When Zr₅Al₄ (P6₃/mcm) is calculated with r²SCAN, for the best-conducting or the mean polarisation (remark: above a zero of ε1 at 1.29 eV that is too damped to count), the energy of the lowest-lying plasmon mode for the most conducting or the mean polarization is 16.02 eV.

We ran r²SCAN, for the best-conducting or the mean polarisation on W₆O₁₅N (P2/m) and found that its energy of the lowest-lying plasmon mode for the most conducting or the mean polarization is 2.17 eV.

When LiGa₂ (R3̄m) is calculated with r²SCAN, for the best-conducting or the mean polarisation, the energy of the lowest-lying plasmon mode for the most conducting or the mean polarization is 13.39 eV.

We ran r²SCAN, for the best-conducting or the mean polarisation on Ba₂NiO₄ (I4/mmm) (remark: above a zero of ε1 at 1.53 eV that is too damped to count) and found that its energy of the lowest-lying plasmon mode for the most conducting or the mean polarization is 2.28 eV.

When Ca₂InS₃ (P3̄m1) is calculated with r²SCAN+rVV10, for the best-conducting or the mean polarisation (remark: above a zero of ε1 at 0.23 eV that is too damped to count), the energy of the lowest-lying plasmon mode for the most conducting or the mean polarization is 0.58 eV.

We ran r²SCAN, for the best-conducting or the mean polarisation on Sc₃CO₂ (Immm) and found that its energy of the lowest-lying plasmon mode for the most conducting or the mean polarization is 1.84 eV.

When VRu₂Rh₈Ir (Pmm2) is calculated with r²SCAN, for the best-conducting or the mean polarisation, the energy of the lowest-lying plasmon mode for the most conducting or the mean polarization is 9.66 eV.

When Na₄Li₇MgSn₄ (P4̄3m) is calculated with r²SCAN, for the best-conducting or the mean polarisation, the energy of the lowest-lying plasmon mode for the most conducting or the mean polarization is 1.65 eV.

When ZrTa₃S₈ (Pmma) is calculated with r²SCAN, for the best-conducting or the mean polarisation, the energy of the lowest-lying plasmon mode for the most conducting or the mean polarization is 1.07 eV.

When Nd14Cu2P6S7 (Pmmm) is calculated with r²SCAN, for the best-conducting or the mean polarisation (remark: above a zero of ε1 at 1.96 eV that is too damped to count), the energy of the lowest-lying plasmon mode for the most conducting or the mean polarization is 15.77 eV.

We ran r²SCAN, for the best-conducting or the mean polarisation on Ag₆Al₇O₁₂ (P3̄1m) and found that its energy of the lowest-lying plasmon mode for the most conducting or the mean polarization is 1.64 eV.

We ran r²SCAN, for the best-conducting or the mean polarisation on CaNd₃Te₄ (Cmmm) and found that its energy of the lowest-lying plasmon mode for the most conducting or the mean polarization is 1.89 eV.

When Ca3InO2 (P63/mmc) is calculated with r²SCAN, for the best-conducting or the mean polarisation (remark: above a zero of ε1 at 1.05 eV that is too damped to count), the energy of the lowest-lying plasmon mode for the most conducting or the mean polarization is 12.30 eV.

We ran PBEsol, for the best-conducting or the mean polarisation on Rb3Cu5Se5 (C2221) (wavelength: 2480, thickness: 10) and found that its energy of the lowest-lying plasmon mode for the most conducting or the mean polarization is 1.81 eV.

We ran r²SCAN, for the best-conducting or the mean polarisation on MgAlTi₆N₈ (Fm3̄m) and found that its energy of the lowest-lying plasmon mode for the most conducting or the mean polarization is 2.14 eV.

When Cu₈H (P3̄m1) is calculated with r²SCAN, for the best-conducting or the mean polarisation (remark: above a zero of ε1 at 4.98 eV that is too damped to count), the energy of the lowest-lying plasmon mode for the most conducting or the mean polarization is 13.15 eV.

When CuRe₂O₆ (Immm) is calculated with r²SCAN, for the best-conducting or the mean polarisation, the energy of the lowest-lying plasmon mode for the most conducting or the mean polarization is 3.14 eV.

When delta′-Ti2N (I41/amd) is calculated with r²SCAN, for the best-conducting or the mean polarisation (remark: above a zero of ε1 at 0.51 eV that is too damped to count), the energy of the lowest-lying plasmon mode for the most conducting or the mean polarization is 14.97 eV.

When Ca₃LaY₂Se₂S₃I₂ (R3m) is calculated with r²SCAN+rVV10, for the best-conducting or the mean polarisation, the energy of the lowest-lying plasmon mode for the most conducting or the mean polarization is 1.80 eV.

When MgHf2N3 (Immm) is calculated with r²SCAN, for the best-conducting or the mean polarisation, the energy of the lowest-lying plasmon mode for the most conducting or the mean polarization is 2.34 eV.

When LaSm2Th4N7 (R-3m) is calculated with r²SCAN, for the best-conducting or the mean polarisation, the energy of the lowest-lying plasmon mode for the most conducting or the mean polarization is 2.08 eV.

We ran r²SCAN, for the best-conducting or the mean polarisation on Ca4MgNi (F-43m) and found that its energy of the lowest-lying plasmon mode for the most conducting or the mean polarization is 9.50 eV.

When Rh2Ir (Immm) is calculated with r²SCAN, for the best-conducting or the mean polarisation, the energy of the lowest-lying plasmon mode for the most conducting or the mean polarization is 9.13 eV.

When Pd2PtZnAl2 (Pmc21) is calculated with r²SCAN, for the best-conducting or the mean polarisation (remark: above a zero of ε1 at 2.66 eV that is too damped to count), the energy of the lowest-lying plasmon mode for the most conducting or the mean polarization is 18.69 eV.